Simulation summary

[B3LYP-D4/C-PCM with no outer waters] aqueous [WO2(C2H4O2)2(OH)2], distorted octahedral, singlet, ligand bound by 2 carboxyl O, protonated at carboxyl O ×2; ligand, in any protonation state: acetate: distance from the W center to the coordinated carboxyl oxygen = 2.314 Å, W–O bond length for the oxo ligand = 1.731 Å, minimum W–OH bond distance = 1.976 Å, longest W–O(hydroxo) distance = 1.984 Å